Simulation summary

Task: estimate the ωB97M-V/SMD//B3LYP-D4 result for the second TS of Si-N bond scission by the NH2O⁻ ion in aqueous solution (SiF3-N(SiH3)2 cluster model of silicon nitride) (3 further explicit waters, etchant at 1 mol/L, associative path; at this point: Si-O forms and H transfer).
Answer: Wiberg index of the scissile Si–N bond to the leaving group 0.69, q_IAO(central Si) 1.93 e, IAO-derived partial atomic charge on the N being displaced -1.34 e and Wiberg bond index of the forming Si–O bond 0.07

Q: What does HSE06 on r²SCAN geometries give for an H atom (neighbours Zn at 1.64 Å (which has 3 O), In at 1.85 Å (5 O); nearest O at 2.36 and 2.66 Å) at an O vacancy holding one H (charge -1; as H on metal; the missing O was bonded to 2 In and 2 Zn; nearest metals Ga at 1.6 Å, In at 1.6 Å, Zn at 2.1 Å, Ga at 3.2 Å and Zn at 3.4 Å) in amorphous In-Ga-Zn oxide (In:Ga:Zn = 3:1:1) (remark: such values missed their lab check, which had only other elements; a learned potential made the glass; it may ionize in a larger cell; metals trap two of the electrons, and in HSE06 such forms are almost never as stable as charge +1)?
A: The C_Q(²H) is 0.092 MHz and the electric-field-gradient (EFG) asymmetry η is 0.04.

Task: estimate the TASK result for an O vacancy near the interface of Hf0.5Zr0.5O2/SiO2 on Si(001) (0.1 Å into the amorphous SiO2 from interface 3, the second interface of SiO2 with Hf0.5Zr0.5O2, at a site bonded to 2 Hf + 1 Zr) (remark: one site in one model; shallow levels aren't counted).
Answer: equilibrium trap charge state with EF at Ev of Si 1 e and thermodynamically stable charge state for EF at the Si CBM 0.00 e

Q: What does optB88-vdW//rev-vdW-DF2 give for HCl on Si-terminated tetragonal MoSi2(112) at an initial Si adatom coverage of 4.8 × 10¹⁴ cm⁻² (lateral cell area: 1.24 nm²) (remark: the same calculation in rev-vdW-DF2 missed its lab check on clean surfaces)?
A: The binding energy to the surface (negative if bound) is -0.38 eV and the adsorption energy penalty vs. the clean surface (positive = weaker binding) is -0.08 eV.

Task: estimate the HISS result for Si-site Nb in beta-silicon nitride (spin magnetic moments of 1 and 2 μB in charge states 0 and -1, respectively) (remark: such values missed their lab check).
Answer: Franck–Condon shift dFC in charge state 0, from the geometry of charge state -1 0.87 eV, Huang–Rhys factor S for relaxation in charge state 0 from the geometry of charge state -1 19, accepting-mode phonon energy ħΩ for charge state 0, along the 0/-1 configuration coordinate 39 meV, Franck–Condon shift dFC in charge state -1, from the geometry of charge state 0 0.88 eV, Huang–Rhys factor S for relaxation in charge state -1 from the geometry of charge state 0 18 and accepting-mode phonon energy ħΩ for charge state -1, along the 0/-1 configuration coordinate 40 meV

Q: What does optB88-vdW//rev-vdW-DF2 give for the reaction Ni(acac)2(g) + SiH2Cl2(g) → NiSi(s) + 3 C2H2(g) + 4 CO(g) + 4 H2(g) + 2 HCl(g) (acac: acetylacetonate) (remark: this method missed its lab check, putting depositions too far uphill)?
A: The ΔE_rxn (electronic) is 13.64 eV, the reaction free energy at 200 °C with each gas at 1 bar is 4.60 eV, the reaction free energy at 300 °C with each gas at 1 bar is 3.01 eV and the reaction free energy at 400 °C with each gas at 1 bar is 1.42 eV.

Q: What does PBEsol give for GaN (wurtzite), Zr content 18.8% of cation sites, compensating cation vacancies 6.25% of cation sites (unstressed, disorder represented by a single Ga36Zr9N48 quasirandom cell) (remark: not checked against measurements)?
A: The clamped static relative permittivity perpendicular to the c axis is 12.18 and the static k value along c at fixed strain is 19.50.

Q: What does r2SCAN give for the P21/c phase of ZrO2 (epitaxial constraint: polar phase (001), biaxial strain +3%, orientation chosen by lowest energy for this phase) (remark: not checked against measurements)?
A: The ΔE relative to the polar Pca2_1 film is -111.3 meV per formula unit.

Q: What does r²SCAN+rVV10 give for the etch step (*O)3Si(OH) + HCl(g) → (*O)2SiCl(OH) + *OH (HCl breaking the Si-O back bond) on silanol-terminated alpha-cristobalite SiO2 (101) surface, 4.9 OH nm⁻², all single silanols (A = 1.63 nm² per surface cell) (remark: this method missed its lab check on barriers)?
A: The barrier height measured from the adsorbed state is 1.34 eV, the transition-state energy vs. reactants at infinite separation is 0.91 eV, the reverse activation barrier, Ea,rev is 0.08 eV and the overall energy barrier (largest energy rise from any state to any later state) is 1.34 eV.

Task: estimate the r²SCAN+rVV10 result for an O atom (bonded to C and Al, and to Hf of the surface) of intact adsorbed AlMe2(OiPr) on hydroxylated monoclinic HfO2(-111), with 2.3 terminal OH and 2.3 bridging OH per nm² (coverage 0.76 per nm²).
Answer: O–C bond length 1.46 Å, O–Al bond length 1.88 Å, O–Hf bond length to the surface 2.15 Å and height relative to the topmost heavy atom of the surface before adsorption 0.5 Å

Task: estimate the r2SCAN result for interstitial hydrogen in amorphous indium gallium zinc oxide (In:Ga:Zn = 5:1:6) (charge: -1, species: hydroxyl, metal neighbors of O: Zn 1.96 Å, Ga 2.15 Å, In 2.31 Å, H to next O: 1.8 Å) (remark: a learned potential made the glass; this method's wavenumbers just missed their lab check).
Answer: calculated harmonic O-H stretch frequency 3221 cm^-1, O-H bond length 0.991 Å and QB(H) 0.60 e

Q: What does harmonic transition-state theory on rev-vdW-DF2 give for the reaction cyclo[C(CH3)(SiCl2)CHCHCHCH]* → (MeCp)* + SiCl2* on Si-terminated ZrSi2(021) (axes c < a < b) (remark: this method missed its lab check on barriers)?
A: The decadic logarithm of the forward rate coefficient in s⁻¹ at 200 °C is 5.9, the decadic logarithm of the forward rate coefficient in s⁻¹ at 300 °C is 7.2, the decadic logarithm of the forward rate coefficient in s⁻¹ at 400 °C is 8.1 and the log10(k_rev/s⁻¹) at 300 °C, per site at unit coverages is 1.2.

Q: What does r2SCAN give for B-doped β-Ga2O3 (C2/m, 4.17% of Ga sites substituted, 1.6×10²¹ cm⁻³) (periodic array of neutral dopants, site beside 4 O, at the undoped r2SCAN lattice, site symmetry m) (remark: not checked against measurements; another form is close in energy, and other methods may prefer it)?
A: The lattice strain along a if the cell were freed is 0.442 %, the lattice strain along b if the cell were freed is -1.078 %, the lattice strain normal to a and b if the cell were freed is -0.265 %, the linear lattice dilation per unit dopant density is -1.89 Å^3 and the calculated lattice-strain contribution to the doping-induced band gap change is 0.062 eV.

Q: What does r²SCAN+rVV10//rev-vdW-DF2 give for the reaction Ti(Cp)* → Ti(cyclo[CCHCHCHCH])* + H* on N/Ti-terminated TiN(100) (remark: the same calculation in rev-vdW-DF2 missed its lab check)?
A: The transition-state energy relative to the adsorbed reactant is 1.43 eV.

Task: estimate the r²SCAN-D4//ωB97X-D3(BJ) result for the gas-phase DEA reaction C3F6 + e⁻ → CF2CFCF2⁻ + F (parent molecule: hexafluoropropene) (remark: not checked against measurements).
Answer: minimum energy thermochemically required for the reaction at 0 K 3.64 eV

Q: What does a collision-limit estimate on ωB97M-V//PBE0-D3(BJ) give for the gas-phase reaction In(NEtMe)3 → In(NEtMe)2 + NEtMe (remark: not checked against measurements)?
A: The log₁₀ of the upper-bound high-pressure-limit rate coefficient in s⁻¹ at 200 °C is -5.4, the log₁₀ of the upper-bound high-pressure-limit rate coefficient in s⁻¹ at 300 °C is -0.9 and the log₁₀ of the upper-bound high-pressure-limit rate coefficient in s⁻¹ at 400 °C is 2.3.

Task: estimate the r2SCAN result for polar orthorhombic (Pca21) ZrO2 with Sr on 3.12% of the cation sites and compensating vacancies on 1.56% of the O sites (clamped to the polar phase's (111) plane at +2% biaxial strain, in its own lowest orientation, one quasi-random Zr31SrO63 cell) (remark: not checked against measurements).
Answer: calculated VBM–CBM gap (counting any defect levels) 4.01 eV

Q: What does HISS + transition-state theory with a kT/h prefactor give for a C dangling bond (backed by three Si) near the interface of SiO2 on the polar faces of 4H-SiC (model 3) (0.8 Å into the 4H-SiC from interface 2, the C face, (000-1), of 4H-SiC against SiO2, total charge 0, reaction: C• + H2 → C-H + H) (remark: one path at one site in one model; the same calculation in HSE06 missed its lab check)?
A: The log10 of the ZPE-corrected forward rate constant in s⁻¹ at 125 °C is 5.7, the log10 of the ZPE-corrected forward rate constant in s⁻¹ at 400 °C is 8.9, the log10 kr (s⁻¹, ZPE-corrected, T = 125 °C) is 5.4 and the log10 kr (s⁻¹, ZPE-corrected, T = 400 °C) is 8.7.

Q: What does ωB97M-V//ωB97X-D3(BJ) give for dissociative ionization of gaseous InFBr2 into InFBr + Br⁺ + 2 e⁻ by electron impact (remark: not checked against measurements)?
A: The minimum energy thermochemically required for the reaction at 0 K is 14.79 eV.

Task: estimate the rev-vdW-DF2//r²SCAN+rVV10 result for the reaction AsH* → As* + H* (decomposition of an adsorbed fragment; the group's H moves to a surface Si atom that is two bonds from its site) bridging the two atoms of one dimer (Si and Si) on otherwise bare Si(001)-(2×1) (lateral cell area of 2.36 nm²) (remark: r2SCAN+rVV10 missed its lab check on barriers; a spin crossing wasn't calculated; its electronic state is in doubt; the path was followed in a higher electronic state).
Answer: barrier for the reverse reaction 0.76 eV

Q: What does HSE06 give for Si-site Rh in disilicon dinitride oxide in Cmc2_1 (remark: less sure for a partly filled d or f shell; the host's gap may be too narrow)?
A: The ε(+1/0) − Ev is 1.35 eV, the Ec − ε(+1/0) is 5.24 eV, the ε(0/-1) − Ev is 2.76 eV, the Ec − ε(0/-1) is 3.83 eV, the ε(-1/-2) − Ev is 4.15 eV and the Ec − ε(-1/-2) is 2.44 eV.

Q: What does rev-vdW-DF2 give for NH2* on Mo(321)?
A: The shortest adsorbate-to-substrate N–Mo bond distance is 2.15 Å and the longest nitrogen-hydrogen bond length in the adsorbate is 1.03 Å.

Q: What does r²SCAN on HSE06 geometries give for a vacancy of Si next to interstitial O in 4H-SiC in P63mc (4H polytype, charge -1, spin 1/2, on the hexagonal site of Si, about Cs symmetry, nucleus: C with 3 Si at 1.82 to 1.84 Å, with the most spin)?
A: The Voronoi spin population of the atom is 0.658 electrons.

Task: estimate the harmonic transition-state theory on optB88-vdW//rev-vdW-DF2 result for the reaction Ta(CO)3* → Ta(CO)2* + CO* on Si-terminated TaSi2(10-12) (remark: the same calculation in rev-vdW-DF2 missed its lab check on barriers).
Answer: decadic logarithm of the forward rate coefficient in s⁻¹ at 200 °C 8.2, decadic logarithm of the forward rate coefficient in s⁻¹ at 300 °C 8.9, decadic logarithm of the forward rate coefficient in s⁻¹ at 400 °C 9.4 and log10(k_rev/s⁻¹) at 300 °C, per site at unit coverages 9.2

Q: What does HSE06 on r²SCAN+rVV10 geometries give for antipolar o-Hf0.5Zr0.5O2 (Pbca) with 6.25% of cation sites occupied by Ga and 6.25% by Ta (unstressed, disorder represented by a single Hf14Zr14Ga2Ta2O64 quasirandom cell) (remark: not checked against measurements)?
A: The energy difference from the polar Pca2_1 phase, E − E(Pca2_1) is 9.4 meV per formula unit.

Q: What does optB88-vdW//rev-vdW-DF2 give for the reaction Al(N(CH3)2)3* → Al(N(CH3)2)2* + N(CH3)2* on Al-terminated γ-TiAl(110) (remark: the same calculation in rev-vdW-DF2 missed its lab check)?
A: The transition-state energy relative to the adsorbed reactant is 0.62 eV and the ETS relative to the gas-phase reactant is -2.13 eV.

Task: estimate the ωB97X-D3(BJ) result for the product complex of the gas-phase silylation Sc(MeCp)3 + SiH4 → Sc(MeCp)2(SiH3) + MeCpH (singlet; MeCpH: 1-methylcyclopentadiene).
Answer: H-C bond distance (bond that forms during the reaction) 1.10 Å and bond order (Mayer) of the H–C bond formed on going from reactants to products 0.90

Task: estimate the r2SCAN result for a Ga atom (bonded to 4 O; 3.74 Å from the defect) at an O vacancy holding one H (charge +1; as H on metal; the missing O was bonded to 1 Ga and 2 Zn; nearest metals Ga at 1.7 Å, Zn at 2.0 Å, Ga at 3.0 Å, Zn at 3.1 Å and Ga at 3.7 Å) in amorphous InGaZnO4 with a low mass density of 5.53 g cm⁻³ (remark: such values missed their lab check; a learned potential made the glass; the sign means little, as η is near 1).
Answer: ⁷¹Ga NMR quadrupolar coupling parameter C_Q -12.5 MHz and electric-field-gradient (EFG) asymmetry η 0.97

Q: What does TASK give for C54 titanium digermanide (lattice parameters ordered a < b < c) (remark: not checked against measurements)?
A: The areal ballistic conductance for transport normal to the (111) plane is 0.536 ×10¹⁵ S/m² and the ⟨G/A⟩ in the ballistic limit, averaged over all plane normals is 0.524 ×10¹⁵ S/m².

Q: What does r²SCAN+rVV10 give for a free-standing (010) film of 5 cation layers cut from β (C2/m) Ga2O3 (indexed on a 12.2 × 3.0 × 5.8 Å cell, bare) (remark: not checked against measurements; only metastable; rough)?
A: The E(triplet) − E(singlet) is 3.0 eV.

Q: What does r²SCAN+rVV10 give for a surface N atom (bonded to 4 Ta, and to Si of the adsorbate; 0.3 Å above the adsorbate-free surface's top heavy atom) beside reacted SiHMe3 (split into C3H9Si (on N) and H (on Ta)) on uncovered, distorted (100) face of TaN in its cubic phase (adsorbate coverage of 0.65 per nm²) (remark: the thin slab distorts; the surface is metastable, as it has a lower form; other products may be lower)?
A: The distance from N to its nearest bonded Ta neighbour is 2.22 Å, the longest N-Ta bond distance is 2.34 Å and the surface–adsorbate N–Si bond length is 1.78 Å.

Task: estimate the LAK + Landauer transport result for Si in fcc Ir (at the Σ3 (111)[1-10] coherent twin STGB) (substitutional (Ir replaced), solute loading 3.12 atoms per nm²) (remark: the same calculation in r2SCAN missed its lab check on pure metals' clean boundaries; may not be converged).
Answer: additional specific resistance due to the solute 0.319 fΩ m², RA 0.419 fΩ m², mean electron reflectivity 43.7 % and Landauer G/A 1.044 ×10¹⁵ S/m²